First-principles data

formula; symmetry; system; method; cleavage energy [J m⁻²]
TlGaSeTe; No. 160; isolated sheet, 1 layer; r2SCAN+D3(BJ); 0.3